crystal; space group; case; method; result; expt.
MgCo2TiO6; R3, No. 146; -; r²SCAN+U; ΔEf -2.15 eV atom⁻¹; -
BeGa2O4(121) slab; Pnma, No. 62; -; r²SCAN; valence band maximum below the vacuum level 7.15 eV; -
cubic rubidium nickel fluoride; Pm-3m, No. 221; -; r²SCAN+U; magnetization M 0.00 μB per atom; RbNiF3 (6H hexagonal perovskite, P63/mmc): saturation moment per atom = 0.152 μB (4.2 K)
scandium monosilicide; I41/amd, No. 141; -; r²SCAN; volume per atom 18.0 A^3/atom; -
NaGeTaO5(110) slab; C2/c, No. 15; -; r²SCAN+rVV10; specific surface energy 1.20 J/m²; -
hafnia; Pca21, No. 29; temperature: 300; Boltzmann equation in PET-OMat, on a structure that the potential relaxed and DFT didn't; "ratio of coherences' conductivity κC to total lattice thermal conductivity at room temperature (Boltzmann equation, machine-learned force field) 4.92 %; four-phonon scattering fraction for heat-carrying phonons at room temperature (BTE, MLIP) 3.6 %; phonon MFP at 50% of cumulative κL at room temperature from the Boltzmann transport equation with an MLIP 28.2 nm; lattice thermal conductivity along the a axis at room temperature from the Boltzmann transport equation with a machine learning interatomic potential 8.28 W/m·K; BTE-calculated LTC along the b axis at room temperature using a machine-learning force field (MLFF) 8.27 W/m·K; κL,c(300 K) from MLIP + phonon BTE 8.78 W/m·K"; "HfO2 (monoclinic, P21/c): thermal conductivity = 1.67 W/(m K) (311 K); HfO2 (phase not stated): thermal conductivity = 1.14 W/(m K) (298 to 698 K)"
MgHf2VO6; R3, No. 146; temperature: 300; Boltzmann equation in PET-OMat, on a structure that the potential relaxed and DFT didn't; "orientationally averaged κph at room temperature from the BTE with MLIP force constants 10.30 W/m·K; MLIP-BTE lattice thermal conductivity κL in the best-conducting direction at room temperature 11.13 W/m·K; Boltzmann-transport lattice thermal conductivity κl along the poorest-conducting direction at room temperature from a machine-learned force field 9.88 W/m·K; max/min LTC anisotropy at room temperature (MLIP-BTE) 1.13; mean lattice contribution to the thermal conductivity at room temperature with all elements monoisotopic (Boltzmann equation, machine-learnt potential) 10.35 W/m·K; average phonon broadening relative to mode frequency at room temperature from the BTE with a machine-learning force field 1.60 %"; -
rhombohedral PZO; R3m, No. 160; -; r²SCAN+rVV10; calculated lowest direct bandgap 3.50 eV; -
KHg2AlTe4(010) slab; C2221, No. 20; -; r²SCAN; valence band maximum below the vacuum level 4.70 eV; -
aluminium vanadate; P-1, No. 2; -; r²SCAN+U; calculated lowest direct bandgap 3.54 eV; -
Zr5Al3; P-3m1, No. 164; -; r²SCAN; "ρ 5.50 g/cm3; signed distance to the hull of all other phases (positive above) 50 meV atom⁻¹; cohesive energy Ec 5.30 eV atom⁻¹; DOS(EF) 0.76 per eV per atom"; Zr5Al3 (phase not stated): density = 5.392 g/cm³ (X-ray density)
Ti5HgB8; P-6m2; -; phonons alone in PBEsol, at 300 K; electronic mean free path ℓ at room temperature 23.3 nm; -